Computed values

| compound | symmetry | system | method | remark | result |
|---|---|---|---|---|---|
| wurtzite CdSe | P6_3mc, no. 186 | +0.5% uniaxial strain along [0001] | PBEsol+D3(BJ) | - | strain energy per atom 0.123 meV/atom; longitudinal stress in uniaxial tension (+) or compression (−) 0.285 GPa |
| LuYO3 | P3m1, no. 156 | +2% biaxial strain in the (0001) plane, other dimensions held | GGA-PBEsol | - | strain energy per atom 12.42 meV/atom; mean in-plane normal stress in the tension-positive convention 7.806 GPa |
| ordered Ga0.125Al0.875 | Cmmm, no. 65 | -3% uniaxial strain along [010], other dimensions held | GGA-PBEsol | doubtful: the k-mesh, or the interpolation on it, may be too coarse | strain energy per atom 6.547 meV/atom; longitudinal stress in uniaxial tension (+) or compression (−) -4.737 GPa |
| ordered TaAs0.5P0.5 | Imm2, no. 44 | +1% uniaxial strain along [010] | MACE-MPA-0 (machine-learned potential) | - | strain energy per atom 1.389 meV/atom; longitudinal stress in uniaxial tension (+) or compression (−) 2.687 GPa |
| 3C-SiC | F-43m, no. 216 | +4.5% shear strain between [001] and [110] | GFN1-xTB (tight binding) | - | strain energy per atom 12.61 meV/atom; σ_shear 7.971 GPa |
| Zn2SnSiO6 | R3, no. 146 | +3.38% shear strain between [0001] and [1-100] | GGA-PBE | - | strain energy per atom 3.088 meV/atom; σ_shear 2.832 GPa |
| LaInGa | P-6m2, no. 187 | +1.5% biaxial strain in the (10-10) plane | PET-OMat-S (machine-learned potential) | - | strain energy per atom 3.699 meV/atom; mean in-plane normal stress in the tension-positive convention 1.432 GPa |
| Ga5As4Sb | Cm | +4.5% uniaxial strain along [010] | PET-OMat-S (machine-learned potential) | - | strain energy per atom 13.33 meV/atom; longitudinal stress in uniaxial tension (+) or compression (−) 3.676 GPa |